| crystal | symmetry | system | functional | remark | width-normalized ballistic conductance at ΔE_F = -0.2 eV [G₀/nm] | width-normalized ballistic conductance at ΔE_F = -0.1 eV [G₀/nm] | width-normalized ballistic conductance at ΔE_F = +0.1 eV [G₀/nm] | width-normalized ballistic conductance at ΔE_F = +0.2 eV [G₀/nm] |
|---|---|---|---|---|---|---|---|---|
| hexagonal TaN | P-6m2, hexagonal | unsupported (0001) film with a thickness of 1.3 nm, made, 9 atomic layers, both faces Ta-terminated, with 6.7 H atoms/nm² adsorbed in an ordered layer on the top face, 300 K, current along [1-100] | PBEsol on rescaled r2SCAN geometries | not checked against measurements; a slightly lower magnetic state may exist | 6.55 | 5.89 | 5.20 | 4.70 |